Computed values

wurtzite AlN (P63mc), Ca on Al's site next to Ca on Al's site, charge -1, spin 1/2, about Cs symmetry, nucleus: Al with 4 N at 1.84 to 1.89 Å, 1.84 Å from the atom with the most spin, mean of 2 alike / PBEsol on HSE06 geometries (remark: the isotropic part lacks core polarization) / ²⁷Al isotropic hyperfine coupling constant: -21.3 MHz / ²⁷Al dipolar hyperfine coupling b (A_∥ = a_iso + 2b): 0.72 MHz
sapphire (Al₂O₃), Rh at an interstitial site (Rhᵢ), charge +2, spin 1/2, about Ci symmetry, nucleus: Al with 6 O at 1.81 to 2.08 Å, 2.86 Å from the atom with the most spin, mean of 2 alike / r²SCAN on HSE06 geometries (remark: the isotropic part lacks core polarization) / ²⁷Al isotropic hyperfine coupling constant: -1.63 MHz / ²⁷Al dipolar hyperfine coupling b (A_∥ = a_iso + 2b): 0.63 MHz